First-principles data

| compound | symmetry | functional | result |
|---|---|---|---|
| Zn2SnGeN4 | Pmn21 | r2SCAN, for its lowest face | surface formation energy per unit area 1.12 J/m2; surface IP 5.46 eV |
| tetragonal V4SrRb2O12 | P4/nbm | r2SCAN+U | mass density 3.23 g/cm3; E_hull (compound itself excluded from the hull) 3 meV/atom |